Calculations on the reaction Hf(NH2)3* + F* → Hf vacancy + HfF(NH2)3(g) at a top Hf atom (originally bonded to already come out onto the surface, 6.3 Å from its site, and has 6 F) on fluorinated monoclinic HfO2(-111), with 18.3 F per nm² (in a rebuilt form of the surface, 1.31 nm² cell) with ωB97M-V//r2SCAN+rVV10 (remark: not checked against measurements; the surface has many rebuilt forms, and lower ones may exist; the surface is metastable, as it has a lower form) yield a desorption energy of the etch product of 4.27 eV.
With rev-vdW-DF2//r2SCAN+rVV10, we obtain for the reaction Al(CH3)* + 2 F* → Al vacancy + AlF2(CH3)(g) at a top Al atom (originally bonded to 3 O and 3 F) on fluorinated α-Al2O3 (0001) surface with an F coverage of 15.3 nm⁻² (surface area of 1.37 nm² per cell) (remark: not checked against measurements) a desorption energy of the etch product of 2.81 eV.
With ωB97M-V//r2SCAN+rVV10, we obtain for the reaction Al(acac)2* + F* → Al vacancy + AlF(acac)2(g) at a top Al atom (originally bonded to 5 F) on 5-coordinate surface site on α-AlF3(01-12) (surface area of 1.92 nm² per cell) (remark: not checked against measurements; a state may be metastable) a desorption energy of the etch product of 5.43 eV.